Calculated properties

With r2SCAN + T-matrix and Boltzmann transport, we obtain for the point defect F_C in 4H-SiC (4H polytype, hexagonal (h) C site, neutral, 1 unpaired electron, F relaxed off the site, averaged over directions) (remark: this method missed its lab check; leaves out scattering by the defect's spin or reorientation; may not be converged in the phonon mesh; rough, as a distortion around the defect is nearly unstable) a critical defect concentration for a 10% drop in κ_L at 300 K of 1.8e+18 per cm³ and a critical defect concentration for a 50% drop in κ_L at 300 K of 3.7e+19 per cm³.